Relaxed structures from a DFT study of Se on Si's site at the perfect screw dislocation in Si (Fd-3m)

They can include metastable forms and reference structures, such as a clean host or a free molecule. Learned potentials proposed many of the starting structures, and made any amorphous part.

The defect in the dipole's cell (SeSi575, charge +2, net moment 1 μB), relaxed in r2SCAN:
576
Lattice="20.3435 -18.8596 1.9249 19.8426 18.8596 -1.9245 0 0 15.3992" pbc="T T T"
Si 28.886 9.82 -0.946
Si 13.283 8.963 -0.693
Si 26.653 9.078 -0.723
Si 13.277 6.608 -0.625
Si 15.503 9.766 -0.555
Si 24.411 13.011 -0.574
Si 17.761 5.874 -0.46
Si 24.434 5.928 -0.52
Si 19.972 9.039 -0.493
Si 22.192 9.844 -0.531
Si 15.506 12.123 -0.527
Si 22.189 12.204 -0.485
Si 17.723 12.927 -0.45
Si 19.978 6.681 -0.446
Si 17.788 3.52 -0.316
Si 17.707 15.283 -0.323
Si 19.916 16.101 -0.3
Si 19.858 18.453 -0.055
Si 13.568 -0.452 0.049
Si 15.733 0.363 -0.026
Si 39.074 0.38 -0.006
Si 5.599 0.444 0.077
Si 28.807 0.534 0.324
Si 34.703 3.491 0.285
Si 24.65 -3.502 0.397
Si 13.502 -2.811 0.361
Se 32.488 2.501 0.41
Si 5.488 2.788 0.355
Si 26.873 -2.695 0.541
Si 11.317 -3.7 0.645
Si 7.719 3.511 0.607
Si 11.305 -6.019 0.722
Si 7.71 5.885 0.702
Si 29.144 -6.67 0.837
Si 30 6.683 0.875
Si 30.014 9.041 0.931
Si 9.053 -6.681 1.048
Si 9.925 6.653 1.05
Si 9.925 9.016 0.968
Si 31.359 -5.904 1.178
Si 27.75 6.014 1.195
Si 12.16 9.76 1.188
Si 25.542 9.854 1.247
Si 31.35 -3.528 1.273
Si 12.202 2.677 1.349
Si 27.73 3.697 1.287
Si 14.408 5.843 1.345
Si 25.543 12.218 1.303
Si 6.764 -2.662 1.377
Si 16.63 6.641 1.44
Si 23.319 6.708 1.414
Si 16.625 8.998 1.386
Si 23.316 9.066 1.377
Si 18.845 9.803 1.431
Si 14.379 12.91 1.381
Si 4.546 -3.485 1.498
Si 33.585 -2.818 1.503
Si 25.55 2.795 1.546
Si 14.422 3.484 1.494
Si 21.101 5.903 1.486
Si 18.84 12.159 1.47
Si 21.057 12.966 1.462
Si 10.285 -0.549 1.602
Si 18.912 2.734 1.64
Si 21.122 3.545 1.623
Si 21.032 15.321 1.598
Si 33.491 -0.471 1.794
Si 25.504 0.435 1.849
Si 23.338 -0.382 1.922
Si 35.714 0.346 1.885
Si 2.203 0.416 1.899
Si 12.404 0.354 1.884
Si 18.987 0.383 1.908
Si 16.78 -0.432 1.956
Si 6.678 -0.337 2.024
Si 19.17 -16.128 2.165
Si 21.378 -15.306 2.194
Si 21.28 -3.541 2.21
Si 16.831 -2.785 2.188
Si 35.656 2.688 2.247
Si 21.351 -12.95 2.33
Si 19.087 -6.702 2.34
Si 14.618 -3.588 2.291
Si 23.491 -2.725 2.258
Si 4.364 3.576 2.281
Si 16.886 -12.23 2.37
Si 23.569 -12.147 2.407
Si 16.871 -9.865 2.425
Si 23.567 -9.788 2.44
Si 19.096 -9.062 2.382
Si 14.631 -5.944 2.422
Si 21.307 -5.897 2.351
Si 14.643 -13.018 2.457
Si 25.792 -6.626 2.514
Si 10.154 -2.771 2.513
Si 12.409 -9.087 2.627
Si 25.787 -8.982 2.578
Si 12.415 -6.738 2.634
Si 28.039 -3.493 2.585
Si 28.028 -5.862 2.703
Si 8.814 2.869 2.653
Si 28.797 0.588 2.849
Si 31.105 5.987 2.789
Si 8.712 0.564 2.929
Si 30.894 3.698 2.911
Si 28.885 9.84 2.916
Si 7.932 -5.862 3.039
Si 11.059 5.849 3.041
Si 32.508 -6.749 3.101
Si 7.946 -3.494 3.155
Si 30.245 -2.766 3.219
Si 28.753 2.893 3.21
Si 11.061 3.483 3.184
Si 13.282 6.633 3.23
Si 26.648 6.729 3.179
Si 13.277 8.995 3.162
Si 26.655 9.084 3.156
Si 24.429 5.935 3.34
Si 15.503 9.778 3.293
Si 22.19 9.837 3.316
Si 15.498 12.135 3.318
Si 24.409 13.001 3.265
Si 34.714 -3.592 3.43
Si 17.755 5.865 3.386
Si 19.974 6.674 3.4
Si 19.97 9.031 3.354
Si 22.188 12.195 3.361
Si 17.717 12.937 3.399
Si 36.927 -2.79 3.537
Si 3.397 -2.718 3.477
Si 15.562 2.697 3.474
Si 17.777 3.509 3.529
Si 24.441 3.579 3.474
Si 17.697 15.294 3.528
Si 22.235 2.767 3.57
Si 19.908 16.105 3.554
Si 26.763 -0.335 3.728
Si 3.246 -0.378 3.815
Si 36.882 -0.437 3.769
Si 15.605 0.355 3.832
Si 22.291 0.416 3.836
Si 32.48 0.366 3.819
Si 39.087 0.381 3.82
Si 19.837 18.456 3.818
Si 13.379 -0.459 3.931
Si 20.102 -0.403 3.86
Si 5.41 0.438 3.894
Si 22.499 -16.094 4.095
Si 18.035 -15.346 4.117
Si 17.952 -3.569 4.127
Si 20.163 -2.756 4.107
Si 30.374 -0.546 4.142
Si 24.637 -3.486 4.245
Si 13.489 -2.803 4.21
Si 5.476 2.796 4.206
Si 34.504 3.498 4.222
Si 18.008 -12.99 4.276
Si 24.689 -12.93 4.334
Si 20.23 -12.181 4.264
Si 20.221 -9.822 4.308
Si 15.755 -6.724 4.334
Si 22.439 -6.658 4.3
Si 17.973 -5.925 4.259
Si 15.756 -9.082 4.367
Si 22.444 -9.018 4.351
Si 24.661 -5.85 4.396
Si 26.855 -2.663 4.365
Si 32.29 2.681 4.403
Si 13.528 -12.238 4.451
Si 26.911 -12.148 4.506
Si 13.536 -9.882 4.504
Si 26.911 -9.793 4.518
Si 11.257 -3.524 4.46
Si 7.66 3.686 4.493
Si 11.264 -5.898 4.559
Si 7.67 6.005 4.567
Si 29.148 -6.685 4.69
Si 29.14 -9.043 4.765
Si 29.979 6.733 4.768
Si 9.93 9.025 4.819
Si 29.998 9.078 4.81
Si 9.046 -6.659 4.907
Si 9.922 6.667 4.894
Si 31.399 -6.02 5.012
Si 31.411 -3.7 5.082
Si 27.775 5.912 5.071
Si 12.158 9.775 5.064
Si 25.525 9.88 5.099
Si 6.775 -2.694 5.197
Si 12.214 2.648 5.227
Si 27.707 3.54 5.225
Si 14.408 5.83 5.191
Si 16.628 8.994 5.23
Si 23.309 9.069 5.23
Si 25.529 12.232 5.159
Si 14.382 12.911 5.238
Si 4.554 -3.502 5.334
Si 14.433 3.467 5.348
Si 21.092 5.907 5.337
Si 16.631 6.635 5.289
Si 23.308 6.712 5.269
Si 18.849 9.801 5.278
Si 18.846 12.159 5.312
Si 21.065 12.968 5.307
Si 33.594 -2.806 5.355
Si 8.694 0.533 5.449
Si 25.51 2.789 5.432
Si 21.046 15.326 5.44
Si 18.903 2.735 5.488
Si 21.111 3.551 5.473
Si 6.576 -0.37 5.728
Si 33.661 -0.444 5.652
Si 18.968 0.383 5.734
Si 25.677 0.444 5.675
Si 35.828 0.361 5.745
Si 16.779 -0.434 5.759
Si 23.457 -0.376 5.767
Si 2.2 0.414 5.797
Si 12.301 0.323 5.878
Si 19.163 -16.128 6.011
Si 21.376 -15.314 6.037
Si 16.825 -2.785 6.029
Si 14.614 -3.591 6.136
Si 21.288 -3.531 6.065
Si 23.503 -2.718 6.118
Si 35.669 2.701 6.075
Si 4.359 3.574 6.134
Si 21.355 -12.958 6.178
Si 16.884 -12.211 6.224
Si 19.1 -9.051 6.234
Si 19.093 -6.693 6.193
Si 21.313 -5.888 6.203
Si 14.662 -13.009 6.329
Si 23.574 -12.155 6.256
Si 16.878 -9.853 6.277
Si 23.566 -9.798 6.289
Si 14.631 -5.946 6.264
Si 25.792 -9.015 6.421
Si 12.407 -6.725 6.436
Si 25.787 -6.652 6.357
Si 28.008 -3.501 6.405
Si 8.824 2.755 6.359
Si 31.107 3.488 6.448
Si 12.402 -9.081 6.454
Si 28.011 -5.868 6.544
Si 10.164 -2.881 6.506
Si 31.13 5.86 6.577
Si 30.359 -0.577 6.657
Si 10.267 -0.576 6.782
Si 28.874 9.85 6.782
Si 7.915 -5.856 6.901
Si 30.257 -2.885 6.925
Si 11.042 5.844 6.883
Si 32.503 -6.73 6.996
Si 7.916 -3.493 7.035
Si 11.03 3.477 7.005
Si 26.634 6.745 6.991
Si 13.284 8.963 7.004
Si 26.644 9.092 6.987
Si 28.901 2.762 7.102
Si 13.278 6.608 7.073
Si 15.505 9.763 7.138
Si 24.411 13.012 7.129
Si 17.762 5.875 7.24
Si 24.424 5.934 7.188
Si 19.972 9.038 7.207
Si 22.193 9.845 7.171
Si 15.51 12.118 7.159
Si 22.189 12.204 7.215
Si 17.725 12.926 7.244
Si 34.712 -3.593 7.277
Si 3.419 -2.72 7.318
Si 15.581 2.705 7.335
Si 24.41 3.579 7.344
Si 19.979 6.681 7.257
Si 36.922 -2.787 7.395
Si 22.212 2.767 7.425
Si 17.791 3.52 7.387
Si 17.712 15.282 7.366
Si 19.921 16.1 7.394
Si 32.398 0.327 7.533
Si 22.283 0.412 7.644
Si 19.866 18.452 7.633
Si 13.57 -0.451 7.749
Si 3.38 -0.376 7.67
Si 20.078 -0.404 7.689
Si 26.661 -0.372 7.715
Si 36.878 -0.437 7.658
Si 15.735 0.363 7.674
Si 39.066 0.384 7.693
Si 5.603 0.441 7.774
Si 22.49 -16.092 7.952
Si 18.038 -15.338 7.966
Si 17.942 -3.564 7.975
Si 20.153 -2.755 7.954
Si 28.779 0.534 7.988
Si 18.016 -12.984 8.12
Si 20.233 -12.179 8.11
Si 22.438 -6.662 8.149
Si 17.966 -5.921 8.109
Si 24.644 -3.505 8.097
Si 13.504 -2.81 8.062
Si 5.491 2.786 8.05
Si 34.521 3.473 8.062
Si 24.691 -12.929 8.192
Si 20.224 -9.822 8.156
Si 15.751 -9.081 8.217
Si 22.445 -9.02 8.199
Si 15.746 -6.723 8.186
Si 24.66 -5.863 8.243
Si 26.865 -2.697 8.239
Si 32.304 2.645 8.213
Si 13.52 -12.225 8.292
Si 11.318 -3.697 8.347
Si 7.721 3.51 8.304
Si 26.905 -12.129 8.403
Si 13.522 -9.861 8.353
Si 26.908 -9.779 8.395
Si 11.305 -6.016 8.425
Si 7.711 5.885 8.401
Si 29.144 -6.673 8.534
Si 29.144 -9.036 8.616
Si 30.012 6.673 8.571
Si 30.02 9.034 8.638
Si 9.925 6.651 8.749
Si 9.925 9.014 8.667
Si 9.048 -6.659 8.764
Si 31.36 -5.908 8.876
Si 27.759 6.01 8.89
Si 12.161 9.756 8.887
Si 31.355 -3.534 8.965
Si 12.202 2.678 9.049
Si 27.748 3.691 8.976
Si 14.407 5.843 9.044
Si 25.539 9.858 8.958
Si 25.542 12.222 9.01
Si 6.765 -2.664 9.079
Si 16.629 6.642 9.14
Si 23.318 6.711 9.124
Si 16.625 8.998 9.084
Si 23.313 9.069 9.084
Si 18.845 9.803 9.13
Si 14.389 12.887 9.071
Si 4.547 -3.484 9.198
Si 33.588 -2.814 9.204
Si 25.563 2.796 9.25
Si 14.422 3.485 9.194
Si 21.1 5.904 9.192
Si 18.84 12.159 9.167
Si 21.056 12.966 9.161
Si 10.286 -0.548 9.303
Si 18.91 2.735 9.35
Si 21.118 3.547 9.34
Si 21.033 15.321 9.296
Si 33.486 -0.469 9.467
Si 23.334 -0.382 9.624
Si 2.209 0.416 9.593
Si 12.404 0.354 9.584
Si 18.988 0.383 9.611
Si 25.498 0.435 9.551
Si 35.708 0.354 9.584
Si 16.781 -0.431 9.658
Si 6.679 -0.338 9.724
Si 19.161 -16.123 9.861
Si 21.371 -15.306 9.89
Si 21.279 -3.539 9.91
Si 16.831 -2.785 9.889
Si 35.667 2.698 9.926
Si 21.351 -12.95 10.028
Si 19.089 -6.699 10.039
Si 14.619 -3.588 9.992
Si 23.489 -2.724 9.959
Si 4.37 3.576 9.975
Si 16.883 -12.219 10.068
Si 23.568 -12.147 10.105
Si 16.876 -9.86 10.123
Si 23.567 -9.789 10.139
Si 19.098 -9.057 10.081
Si 14.631 -5.943 10.123
Si 21.308 -5.894 10.051
Si 14.66 -13.025 10.16
Si 25.791 -6.628 10.213
Si 10.153 -2.77 10.214
Si 12.412 -9.088 10.327
Si 25.786 -8.984 10.277
Si 12.416 -6.74 10.334
Si 28.038 -3.499 10.279
Si 31.152 3.48 10.262
Si 28.028 -5.866 10.4
Si 8.813 2.869 10.352
Si 31.156 5.844 10.416
Si 28.8 0.563 10.506
Si 8.712 0.564 10.63
Si 28.896 9.818 10.623
Si 11.058 5.849 10.741
Si 32.51 -6.754 10.798
Si 7.931 -5.857 10.754
Si 28.911 2.865 10.809
Si 7.945 -3.489 10.864
Si 30.249 -2.783 10.911
Si 11.06 3.483 10.883
Si 13.281 6.632 10.93
Si 26.664 6.717 10.877
Si 13.277 8.994 10.862
Si 26.662 9.075 10.858
Si 24.442 5.932 11.043
Si 15.504 9.773 10.994
Si 22.187 9.84 11.019
Si 15.501 12.129 11.018
Si 24.405 13.003 10.969
Si 34.735 -3.624 11.102
Si 17.753 5.867 11.088
Si 19.971 6.676 11.103
Si 19.967 9.033 11.056
Si 22.185 12.198 11.063
Si 17.718 12.934 11.099
Si 36.939 -2.799 11.228
Si 3.397 -2.718 11.177
Si 15.558 2.697 11.177
Si 17.771 3.51 11.233
Si 24.471 3.576 11.183
Si 17.701 15.29 11.225
Si 22.255 2.767 11.279
Si 19.91 16.103 11.253
Si 36.907 -0.444 11.441
Si 26.771 -0.341 11.418
Si 3.246 -0.377 11.513
Si 32.506 0.33 11.513
Si 15.603 0.354 11.533
Si 22.295 0.416 11.541
Si 39.106 0.379 11.51
Si 19.842 18.454 11.515
Si 13.379 -0.46 11.631
Si 20.104 -0.402 11.564
Si 5.41 0.438 11.593
Si 22.507 -16.093 11.784
Si 18.04 -15.345 11.819
Si 17.953 -3.568 11.828
Si 20.164 -2.755 11.808
Si 30.382 -0.559 11.81
Si 24.639 -3.486 11.943
Si 13.489 -2.804 11.911
Si 5.475 2.796 11.904
Si 34.536 3.491 11.91
Si 18.012 -12.988 11.969
Si 24.69 -12.929 12.032
Si 20.232 -12.179 11.963
Si 20.223 -9.82 12.007
Si 15.756 -6.725 12.034
Si 22.441 -6.656 11.999
Si 17.974 -5.924 11.959
Si 13.54 -12.241 12.131
Si 15.758 -9.083 12.065
Si 22.446 -9.016 12.05
Si 24.663 -5.849 12.095
Si 26.859 -2.666 12.06
Si 32.327 2.653 12.065
Si 26.912 -12.148 12.205
Si 13.54 -9.887 12.203
Si 26.911 -9.794 12.217
Si 11.257 -3.526 12.16
Si 7.659 3.686 12.192
Si 11.265 -5.901 12.259
Si 7.67 6.005 12.267
Si 29.148 -6.688 12.388
Si 30.033 6.623 12.425
Si 29.14 -9.046 12.464
Si 9.929 9.024 12.52
Si 30.027 9 12.49
Si 9.052 -6.672 12.614
Si 9.921 6.667 12.595
Si 31.4 -6.03 12.711
Si 31.414 -3.711 12.775
Si 27.808 5.885 12.758
Si 12.158 9.773 12.765
Si 25.528 9.875 12.797
Si 6.772 -2.69 12.901
Si 12.21 2.647 12.927
Si 27.846 3.512 12.873
Si 14.406 5.83 12.892
Si 16.625 8.996 12.934
Si 23.31 9.068 12.929
Si 25.53 12.229 12.858
Si 14.386 12.899 12.942
Si 4.551 -3.499 13.037
Si 33.623 -2.88 13.03
Si 14.428 3.467 13.049
Si 21.094 5.906 13.036
Si 16.628 6.637 12.991
Si 23.312 6.71 12.966
Si 18.846 9.802 12.98
Si 18.843 12.16 13.016
Si 21.062 12.97 13.01
Si 25.603 2.784 13.112
Si 21.043 15.328 13.144
Si 8.691 0.533 13.15
Si 18.904 2.735 13.187
Si 21.115 3.55 13.171
Si 33.738 -0.537 13.27
Si 6.572 -0.367 13.43
Si 35.876 0.335 13.426
Si 18.967 0.383 13.435
Si 25.701 0.439 13.373
Si 16.778 -0.436 13.459
Si 23.471 -0.372 13.468
Si 2.203 0.414 13.497
Si 12.299 0.323 13.578
Si 19.197 -16.129 13.69
Si 21.399 -15.311 13.73
Si 16.824 -2.786 13.729
Si 35.753 2.683 13.709
Si 14.613 -3.595 13.836
Si 21.293 -3.529 13.765
Si 23.509 -2.716 13.817
Si 4.362 3.575 13.835
Si 21.36 -12.955 13.875
Si 16.89 -12.21 13.919
Si 19.102 -9.05 13.933
Si 19.095 -6.692 13.893
Si 21.315 -5.886 13.903
Si 14.67 -13.014 14.014
Si 23.578 -12.151 13.955
Si 16.88 -9.852 13.975
Si 23.569 -9.794 13.988
Si 14.63 -5.95 13.963
Si 12.407 -9.089 14.148
Si 25.796 -9.011 14.121
Si 12.407 -6.731 14.136
Si 25.791 -6.647 14.057
Si 28.016 -3.494 14.102
Si 8.821 2.756 14.06
Si 31.143 3.44 14.107
Si 28.018 -5.864 14.243
Si 10.163 -2.882 14.205
Si 30.351 -0.565 14.326
Si 31.163 5.827 14.309
Si 10.265 -0.577 14.481
Si 7.916 -5.859 14.598
Si 30.273 -2.882 14.621
Si 11.041 5.844 14.584
Si 32.503 -6.732 14.699
Si 7.915 -3.494 14.734
Si 11.028 3.477 14.706
Si 26.649 6.729 14.675
Si 28.941 2.755 14.849
Si 34.719 -3.609 14.982
Si 3.416 -2.718 15.02
Si 15.578 2.704 15.033
Si 24.445 3.572 15.013
Si 36.927 -2.797 15.097
Si 32.493 0.124 15.137
Si 22.234 2.765 15.109
Si 22.289 0.412 15.34
Si 3.376 -0.375 15.374
Si 20.082 -0.404 15.387
Si 26.684 -0.369 15.418
Si 36.889 -0.447 15.361
Si 18.098 -15.335 15.648
Si 22.496 -16.092 15.652
Si 17.943 -3.565 15.674
Si 20.155 -2.755 15.652
Si 18.022 -12.983 15.815
Si 20.239 -12.176 15.809
Si 22.441 -6.66 15.849
Si 17.966 -5.922 15.808
Si 24.692 -12.928 15.892
Si 20.227 -9.82 15.855
Si 15.753 -9.083 15.916
Si 22.448 -9.017 15.899
Si 15.746 -6.724 15.886
Si 24.664 -5.86 15.943
Si 13.532 -12.224 15.976
Si 26.906 -12.128 16.104
Si 13.522 -9.858 16.053
Si 26.909 -9.777 16.095
Si 29.144 -9.034 16.316
